{"compound": "MoCo3Ni3", "space_group": "P4mm, no. 99", "method": "r2SCAN meta-GGA", "calculated density [g/cm³]": 9.46, "E_hull (compound itself excluded from the hull) [meV/atom]": 41, "cohesive energy of the solid [eV per atom]": 4.82, "DOS(E_F) [per eV per atom]": 0.74}
{"compound": "NaIO3 (sodium iodate)", "space_group": "R3c, no. 161", "method": "r2SCAN meta-GGA", "calculated density [g/cm³]": 4.22, "E_hull (compound itself excluded from the hull) [meV/atom]": 32, "cohesive energy of the solid [eV per atom]": 3.10, "measured": "NaIO3 (orthorhombic, Pnma): density = 4.277 g/cm³ (290.65 K)"}
{"compound": "Zr3MoN5", "space_group": "Pnma, no. 62", "method": "r2SCAN meta-GGA", "calculated density [g/cm³]": 6.95, "E_hull (compound itself excluded from the hull) [meV/atom]": 62, "cohesive energy of the solid [eV per atom]": 6.65, "DOS(E_F) [per eV per atom]": 0.12}
{"compound": "Li18Rh4Be3H15", "space_group": "I4mm, no. 107", "method": "r2SCAN meta-GGA", "calculated density [g/cm³]": 2.63, "E_hull (compound itself excluded from the hull) [meV/atom]": 27, "cohesive energy of the solid [eV per atom]": 2.85, "DOS(E_F) [per eV per atom]": 0.18}
{"compound": "Ag2InAlO4", "space_group": "Pbcn, no. 60", "method": "r2SCAN meta-GGA", "calculated density [g/cm³]": 6.87}
{"compound": "SrZr2O5", "space_group": "P2/m, no. 10", "system": "no spin", "method": "r2SCAN meta-GGA", "calculated density [g/cm³]": 4.81, "cohesive energy of the solid [eV per atom]": 6.81, "DOS(E_F) [per eV per atom]": 0.188}
{"compound": "Au7Mo2Te4", "space_group": "P-3", "system": "no spin", "method": "r2SCAN+rVV10", "calculated density [g/cm³]": 12.37, "cohesive energy of the solid [eV per atom]": 3.80, "DOS(E_F) [per eV per atom]": 0.361}
{"compound": "Fe4Mo2O9", "space_group": "P-1", "method": "r2SCAN+U", "calculated density [g/cm³]": 5.73, "E_hull (compound itself excluded from the hull) [meV/atom]": 29}
{"compound": "Sb2TeO8", "space_group": "P-1, no. 2", "system": "no spin", "method": "r2SCAN meta-GGA", "calculated density [g/cm³]": 6.43, "cohesive energy of the solid [eV per atom]": 3.87}
{"compound": "Y2Ni2O5", "space_group": "P2/m, no. 10", "method": "r2SCAN+U", "calculated density [g/cm³]": 5.92, "E_hull (compound itself excluded from the hull) [meV/atom]": 135}
{"compound": "TaO2(NO3)", "space_group": "I4/m, no. 87", "method": "r2SCAN+rVV10", "calculated density [g/cm³]": 4.31, "cohesive energy of the solid [eV per atom]": 5.55}
{"compound": "GaSn3As5", "space_group": "R3m, no. 160", "method": "r2SCAN+rVV10", "calculated density [g/cm³]": 5.73, "E_hull (compound itself excluded from the hull) [meV/atom]": 43, "cohesive energy of the solid [eV per atom]": 3.31, "DOS(E_F) [per eV per atom]": 0.11}
{"compound": "Zr3TaTc4C4", "space_group": "Pma2, no. 28", "method": "DFT (PBEsol)", "calculated density [g/cm³]": 9.57, "E_hull (compound itself excluded from the hull) [meV/atom]": 63, "DOS(E_F) [per eV per atom]": 0.43}
{"compound": "InThMo2N5", "space_group": "P3, no. 143", "method": "r2SCAN meta-GGA", "calculated density [g/cm³]": 8.52, "E_hull (compound itself excluded from the hull) [meV/atom]": 129, "cohesive energy of the solid [eV per atom]": 5.58, "DOS(E_F) [per eV per atom]": 0.17}
{"compound": "Cu2SnTaTe5", "space_group": "P1, no. 1", "method": "r2SCAN+rVV10", "calculated density [g/cm³]": 7.07, "E_hull (compound itself excluded from the hull) [meV/atom]": 106, "cohesive energy of the solid [eV per atom]": 3.81, "DOS(E_F) [per eV per atom]": 0.40}
{"compound": "Hf3MoAs6", "space_group": "Pmc2_1, no. 26", "method": "r2SCAN+rVV10", "calculated density [g/cm³]": 9.77, "E_hull (compound itself excluded from the hull) [meV/atom]": 63, "cohesive energy of the solid [eV per atom]": 5.21, "DOS(E_F) [per eV per atom]": 0.25}